First-principles data

| Compound | Symmetry | System | Method | Remark | Result |
|---|---|---|---|---|---|
| unpassivated In0.5Ga0.5As(110) surface | - | etch step *GaBr2 + Br2(g) → *GaBr2-Br + Br (on 1 As), where Br is shared with In (Br2 splitting its Br-Br bond; once the site has reacted with 2 Br2), cell area 1.46 nm² | ωB97M-V//r²SCAN+rVV10 | not checked against measurements; the alloy is an ordered stand-in; the reference surface relaxed to a lower form | pre-reaction adsorption energy, negative for a bound state -0.14 eV; ΔE_rxn (separated reactants → product) -2.50 eV |
| cubic strontium fluoride | Fm-3m | (111)-oriented surface, fluorite (C1) structure, 16.7-Å slab relaxed in the (1×1) cell, d = 1.67 Å at the cut, F outermost on each face, for the Sr atom 0.80 Å deeper than the outermost atom | DFT (r2SCAN) | - | out-of-plane displacement Δz from the bulk site (positive outward) -0.01 Å; lateral displacement relative to the bulk-terminated position 0.00 Å; Bader charge 1.72 e; minimum Sr-F distance 2.479 Å |
| gaseous TeO2(OH) | - | name: hydroxodioxotellurium | G0W0@ωB97X-D3(BJ)//ωB97X-D3(BJ) | not checked against measurements | binding energy of the occupied level numbered 13 from the HOMO, degenerate sets counted once 20.6 eV; binding energy of the occupied level numbered 14 from the HOMO, degenerate sets counted once 28.5 eV; binding energy of the occupied level numbered 15 from the HOMO, degenerate sets counted once 29.1 eV; binding energy of the occupied level numbered 16 from the HOMO, degenerate sets counted once 29.8 eV; binding energy of the occupied level numbered 17 from the HOMO, degenerate sets counted once 31.3 eV; binding energy of the occupied level numbered 18 from the HOMO, degenerate sets counted once 32.3 eV |
| transition state for gas-phase ligand exchange between IrCl3 and SiH2Cl2 to give IrHCl2 and SiHCl3 | - | triplet PES, step 2/2 | ωB97X-D3(BJ) | - | Si-Cl bond distance (bond that forms during the reaction) 2.69 Å; Mayer bond order of the Si–Cl bond formed in the reaction 0.38 |
| gaseous WF5(NHtBu) | - | name: (tert-butylamido)pentafluorotungsten | G0W0@ωB97X-D3(BJ)//ωB97X-D3(BJ) | not checked against measurements | binding energy of the occupied level numbered 25 from the HOMO, degenerate sets counted once 36.0 eV; binding energy of the occupied level numbered 26 from the HOMO, degenerate sets counted once 36.6 eV; binding energy of the occupied level numbered 27 from the HOMO, degenerate sets counted once 37.4 eV |
| B4 zinc oxide | - | Li_i–Li_Zn pair, charge 0, Cs symmetry, local vibrational mode: the 7th highest of 8, in a phonon gap | DFT (r2SCAN) | its lab check passed, but had no case like this; the structure may be metastable in r2SCAN | harmonic vibrational frequency 331 1/cm; harmonic vibrational wavenumber for ⁶Li replacing ⁷Li on both of the defect's Li atoms 334 1/cm; ω_harm (¹⁶O→¹⁸O, one O at 1.81 Å from defect Li) 325 1/cm |
| amorphous Ta2O5 with 4.7 OH groups/nm² | - | surface O atom (bonded to Ta, and to Al of the adsorbate; 1.2 Å below the adsorbate-free surface's top heavy atom) beside the adsorbed product of the step O-H* + O-AlEt2* → (O)2AlEt* + C2H6 (earlier: AlEt3 monomer binds at O-H and loses Et as C2H6), at a coverage of 0.79/nm² | r²SCAN ΔSCF on r²SCAN+rVV10 geometries | its lab check passed, but had no case like this; one small patch, and a learned potential made the glass; the surface is metastable, as it has a lower form; the product may have lower forms | O 1s core-level binding energy (CLBE, from the surface's pre-adsorption vacuum level, aligned to one measured peak) 534.66 eV; O 1s binding energy shift relative to the substrate peak -0.58 eV; O 1s BE shift from the substrate line (initial-state part only) -0.95 eV; O 1s XPS shift due to final-state effects, measured from the substrate's own peak 0.37 eV |
| amorphous SiO2 with 4.1 OH/nm² | - | band of the scissor of CH2 bonded to C and N (mixed with the antisymmetric deformation of CH3 bonded to C; the higher in wavenumber of 2 such; one mode per cell) at the reacting site before the step O-H* + (O)2Hf(NEtMe)2* → (O)3Hf(NEtMe)* + HNEtMe (earlier: Hf(NEtMe)4 binds at O-H and loses NEtMe as HNEtMe, then the grafted group loses NEtMe as HNEtMe to another O-H), simulation cell of 1.5 nm² | DFT (PBEsol) | not checked against measurements; one small patch, and a learned potential made the glass; rough, from few k-points | in-plane IR intensity per cell (x + y) 1.4 km/mol |
| bare monoclinic HfO2(001) | - | surface Hf atom (bonded to 5 O, and to As of the adsorbate; 0.9 Å below the adsorbate-free surface's top heavy atom) beside intact adsorbed AsH3, coverage 0.95 per nm² | r²SCAN ΔSCF on r²SCAN+rVV10 geometries | its lab check passed, but had no case like this; the surface is metastable, as it has a lower form; its calibration, in a metal, may not carry over; less sure for a transition metal in a compound | Hf 4f7/2 core-level binding energy (CLBE, from the surface's pre-adsorption vacuum level, aligned to one measured peak) 22.08 eV |
| dissociation of adsorbed N2O into adsorbed NO and N on Cl-precovered Ir(111) (7.8 Cl atoms per nm²) | - | A = 1.03 nm² | rev-vdW-DF2 | this method missed its lab check on clean surfaces' barriers; the search may have missed a lower arrangement of the layer; an earlier saddle may be higher; it binds differently on the clean surface | transition-state destabilization relative to the clean surface, both energies referenced to the gas (positive = less stable) 1.05 eV |
| HfZrO4 | Cmmm | Cd on Hf's site | r²SCAN with HSE06 band edges + a polaron self-interaction correction | - | zero-phonon line energy E_ZPL for capture of an electron by the defect with charge -1 4.44 eV; reorganization energy for electron capture by the q = -1 defect 1.36 eV; mean energy of the phonons coupled to electron capture by a center of charge -1 49 meV; lower bound on the Huang–Rhys factor S for electron capture in charge state -1 27.4; classical barrier for electron capture by multiphonon emission at a center of charge -1 1.76 eV; emission bandwidth at 300 K for electron capture by a center of charge -1 0.71 eV |
| initially bare GaN(10-10), after replacing 2.0 N per nm² by 3 Br each | - | reaction N(surface) + 3 HBr(g) → 3 Br(surface) + NH3(g), cell area 0.99 nm² | RPBE//r²SCAN+rVV10 | not checked against measurements | mean reaction energy between zero coverage and this coverage -3.17 eV; mean energy of reaction for raising the coverage from 1.0 per nm² to this value -2.88 eV |